DFT results

compound	case	method	remark	result
Pca2_1 HfO2 (110) slab in vacuum (8 cation layers)	polarization along c, fluorine substituted for oxygen 2:1 on both surfaces, 2 O replaced per surface per 36 Å² cell	r2SCAN+rVV10	not checked against measurements	cation interlayer relaxation Δd_1,2 vs. bulk (counted from the surface inward, top and bottom averaged) 3.6 %; cation interlayer relaxation Δd_2,3 vs. bulk (counted from the surface inward, top and bottom averaged) -1.4 %; cation interlayer relaxation Δd_3,4 vs. bulk (counted from the surface inward, top and bottom averaged) 2.2 %; cation interlayer relaxation Δd_4,5 vs. bulk (counted from the surface inward, top and bottom averaged) -0.9 %
Pca2_1 ZrO2 (100) slab in vacuum (5 cation layers)	polar axis ∥ c, adsorbate-free	r2SCAN+rVV10	this method missed its lab check; it may have no barrier to the lower form; only metastable	cation interlayer relaxation Δd_1,2 vs. bulk (counted from the surface inward, top and bottom averaged) 1.3 %; cation interlayer relaxation Δd_2,3 vs. bulk (counted from the surface inward, top and bottom averaged) 1.1 %
unsupported 5-cation-layer Hf0.5Zr0.5O2 (110) slab cleaved from the tetragonal P42/nmc phase	bare slab with cations ordered in alternating Hf and Zr planes, Miller indices for a 3.6 × 3.6 × 5.2 Å cell	r2SCAN+rVV10	this method missed its lab check; the film left that phase as it relaxed, and what it became depends on the search	Δd_1,2/d_bulk (cation layers counted from the higher-vacuum-level face) 5.5 %; Δd_2,3/d_bulk (cation layers counted from the higher-vacuum-level face) 4.7 %; Δd_3,4/d_bulk (cation layers counted from the higher-vacuum-level face) 5.3 %; Δd_4,5/d_bulk (cation layers counted from the higher-vacuum-level face) 4.8 %